{"formula": "m-HfO2", "case": "H-H pair (H_i–H_i), charge state 0", "xc": "r2SCAN", "remark": "such values missed their lab check, which had only other elements; the frozen core may make Hf's shifts 10 to 20% too large", "defect-induced change in the 4f binding energy of one hafnium atom 2.0 Å from the center of the defect (initial-state model, relative to the perfect crystal) [eV]": 0.05, "Hf 4f core-electron binding energy shift ΔCEBE referenced to defect-free bulk (initial-state model, mean of 2 atoms at a distance of 2.7 Å from the defect centre) [eV]": 0.10, "defect-induced change in the 4f binding energy of one hafnium atom 3.0 Å from the center of the defect (initial-state model, relative to the perfect crystal) [eV]": 0.02, "Hf 4f core-electron binding energy shift ΔCEBE referenced to defect-free bulk (initial-state model, mean of 2 atoms at a distance of 3.2 Å from the defect centre) [eV]": 0.01, "defect-induced change in the 4f binding energy of one hafnium atom 3.6 Å from the center of the defect (initial-state model, relative to the perfect crystal) [eV]": -0.06, "defect-induced change in the 4f binding energy of one hafnium atom 4.3 Å from the center of the defect (initial-state model, relative to the perfect crystal) [eV]": -0.09}